| formula | space group | system | method | remark | result |
|---|---|---|---|---|---|
| Rh | Fm-3m | Ag impurity on the (111) surface, surface: vicinal (332) (unreconstructed), step: B (close-packed, triangular microfacet), terrace width: 12.3 Å, line density: 1 Ag/8.0 Å of step, site: substitutional Ag_Rh (top layer, mid-terrace) | GGA-PBEsol | - | z − z(unrelaxed terrace) 0.29 Å; nearest Ag–Rh separation 2.73 Å |
| wet-chemical oxidation of the Ge–Ge bond in the germanium model GeH(GeH3)(OH)-GeH3 with aqueous H2SO5 as the oxidant | - | extra explicit H2O: 3, etchant: 1 M and preassociated, oxidation: multistep | ωB97M-V/C-PCM//B3LYP-D4 | this method missed its lab check; in ωB97M-V/SMD it lies below a neighboring minimum, so is no barrier from that side | G_rel of the 2nd TS (H transfer, 25 °C, reference: reactants at infinite separation) 23.8 kJ mol⁻¹ |
| acetylacetone (enol) adsorbed on α-cristobalite SiO2(101) with 4.9 NH2 per nm² | - | molecular adsorbate, areal density 0.61 nm⁻² | r2SCAN+rVV10 | not checked against measurements; the surface is metastable, as it has a lower form | E_slab+ads − E_slab − E_ads,free -0.62 eV |
| non-crystalline In-Zn oxide of metal composition In:Zn = 1:3 | - | O atom (bonded to 4 Zn; 3.47 Å from the defect) at interstitial H (charge -1; as H on metal; nearest metals Zn at 1.6 Å, Zn at 1.7 Å, Zn at 2.8 Å, Zn at 3.1 Å and Zn at 3.2 Å) | r2SCAN meta-GGA | such values missed their lab check; a learned potential made the glass; usually not the lowest form at this charge; includes a lasting rearrangement of the glass | ¹⁷O quadrupole coupling constant (C_Q) -2.26 MHz; electric-field-gradient (EFG) asymmetry η 0.24 |
| the aqueous cleavage of the Al-Sb bond of Al(OH)2(H2O)-SbH2 (a cluster model of AlSb) by H3PO4 | - | 3 further explicit waters, etchant at 1 mol/L, an alternative to the lowest path found, a path on which the metal first binds the new group | LC-ωPBE-D3(BJ)/SMD//B3LYP-D4 | this method missed its lab check; the metal has fewer neighbors than in many solids, so may react far more easily than its film; the metal may hold too few waters; ωB97M-V's barriers on metals are below measured ones | maximum Gibbs energy rise from the reactants or any minimum to a later transition state at 25 °C 40.0 kJ mol⁻¹ |
| amorphous 5:1:6 indium-gallium-zinc oxide | - | O atom (bonded to 2 In and 1 Zn; to 3 In and 1 Zn without the defect; 2.53 Å from the defect) at an O vacancy holding one H (charge -1; as H on metal; the missing O was bonded to 3 In and 1 Zn; nearest metals Zn at 1.7 Å, In at 1.9 Å, In at 2.7 Å, Zn at 3.1 Å and In at 3.2 Å) | r2SCAN meta-GGA | such values missed their lab check; a learned potential made the glass; metals trap two of the electrons, and in HSE06 such forms are almost never as stable as charge +1 | ¹⁷O quadrupole coupling constant (C_Q) -3.07 MHz; electric-field-gradient (EFG) asymmetry η 0.33 |
| Cr3Si | Pm-3n | random substitution of chromium by silicon, orientational average without atomic motion, starting from ferromagnetic order, defects on 8% of chromium positions or 6.2 out of 100 sites in the crystal | PBEsol + Kubo-Greenwood | - | residual electrical resistivity of the up-spin subband alone (initial moments taken as spin up) 150 micro-ohm cm; ρ_0↓ (↓ = spin antiparallel to the starting moments) 150 micro-ohm cm |
| TaC | Fm-3m | V_C–P complex, P coordination: 6 Ta, incl. E_f(V_C) vs. elemental C, P source: PH3, H2 released | RPBE on rescaled r2SCAN geometries | not checked against measurements | solution energy without ZPE correction 2.30 eV; zero-point-corrected dissolution energy (zero-point term from r²SCAN) 2.15 eV |
| amorphous In-Ga oxide (In:Ga = 1:2) | - | Ga atom (bonded to 5 O; 3.73 Å from the defect) at interstitial H (charge +1; as a hydroxyl; nearest metals Ga at 2.4 Å, In at 2.6 Å, In at 2.7 Å, In at 2.9 Å and Ga at 3.1 Å) | r2SCAN meta-GGA | such values missed their lab check; a learned potential made the glass; the sign means little, as η is near 1 | gallium-71 quadrupolar coupling C_Q -15.7 MHz; electric-field-gradient (EFG) asymmetry η 0.92 |
| the reaction Ir(MeCp)(chd)* → Ir(chd)* + (MeCp)* on Ir(211) precovered with 7.7 CO per nm² | - | 1.82 nm² cell, chd: 1,3-cyclohexadiene | rev-vdW-DF2 | this method missed its lab check on clean surfaces' barriers; an adsorbate's ring lies on the surface, and has nearly left its metal | activation energy from the adsorbed reactant 0.16 eV |
| W(110) (clean surface) | - | intact adsorbed Si2Cl6, coverage = 0.88/nm2 | r2SCAN on r2SCAN+rVV10 geometries | at best metastable, as a reacted form is lower | work function of the adsorbate-covered surface 3.85 eV |
| amorphous In-Ga-Zn oxide (In:Ga:Zn = 1:2:1) | - | O atom (bonded to 2 In and 2 Zn; 3.44 Å from the defect) at interstitial H (charge -1; as H on metal; nearest metals In at 1.7 Å, Ga at 2.5 Å, Ga at 3.1 Å, Ga at 3.1 Å and In at 3.2 Å) | HSE06 on r2SCAN geometries | such values missed their lab check; a learned potential made the glass; usually not the lowest form at this charge | ¹⁷O quadrupole coupling constant (C_Q) 1.79 MHz |
| gaseous InH3(PH3) | - | name: trihydrido(phosphine)indium | G0W0@ωB97X-D3(BJ)//ωB97X-D3(BJ) | - | binding energy of the occupied level numbered 1 from the HOMO, degenerate sets counted once 10.0 eV |
| amorphous 2:3:1 indium-gallium-zinc oxide | - | Ga atom (with a share of the trapped electrons; neighbours O at 1.84, 1.92 and 1.93 Å; nearest metal In at 2.75 Å; 1.98 Å from the defect) at an O vacancy (charge 0; the missing O was bonded to 1 In, 1 Ga and 1 Zn; nearest metals In at 1.8 Å, Ga at 2.0 Å, Zn at 2.2 Å, In at 3.3 Å and In at 3.5 Å) | HSE06 ΔSCF on r2SCAN geometries | not checked against measurements; a learned potential made the glass; includes a lasting rearrangement of the glass | Ga 2p core-level binding energy shift relative to the Ga average in the defect-free film -0.13 eV |
| SiH2Cl2 on the Si-terminated TiSi2(111) slab (Strukturbericht C54, initial I adatom density 5.9 per nm²) | - | surface cell area 1.36 nm² | RPBE//rev-vdW-DF2 | the same calculation in rev-vdW-DF2 missed its lab check on clean surfaces; the surface itself rearranges; the layer rearranges into a lower form than its reference; an adsorbed state may be short-lived; it binds differently on the clean surface | ΔE_ads relative to the clean surface (positive = weaker adsorption) -0.12 eV |
| amorphous InGaZnO4 surface with 6.9 OH groups per square nanometer | - | reaction O-H* + InEt3 → O-InEt2* + C2H6 (first ligand exchange), 1.16 nm² supercell | HSE06-D3(BJ)//r2SCAN+rVV10 | one patch of a glass that a learned potential made | computed electronic gap of the thin slab model with its surface states prior to the reaction step 3.01 eV; E_HOMO − E_vac of the slab before the reaction step -6.69 eV; slab ε_LUMO referenced to the vacuum level (before reaction) -3.68 eV; computed thin-slab band gap including surface states at the transition state 2.62 eV; computed band gap of the thin slab after the reaction step (surface states included, any gas-phase product removed) 2.72 eV; highest occupied level of the slab relative to the vacuum level after the reaction and removal of any gaseous product -6.25 eV |